First-principles data

When rutile SnO2 (P42/mnm) is calculated with mBJ, the calculated widest gap near the Fermi level is 2.595 eV and the calculated gap between filled and empty levels is 2.595 eV. When it is measured, the band gap is 3.5 eV (rutile). We ran MACE-MPA-0 (machine-learned potential) on a neutral N vacancy in Cs2LiIrC6N6 (Fm-3m) (32-atom cell, from the pure elements) (remark: doubtful: the cell's symmetry or starting geometry may have kept it from a lower structure) and found that its formation energy is 4.21 eV. We ran CHGNet 0.3.0 (machine-learned potential) on the (110) surface plane of GePb (No. 216) (6.8-Å-thick slab) and found that its surface energy is 0.26 J/m². When the neutral point defect $\mathrm{v_{N}}$ in HfMoN$_{2}$ (No. 187) (36 atoms per supercell, pure elements as reference) is calculated with SevenNet-l3i5 (machine-learned potential), the formation energy is 2.27 eV.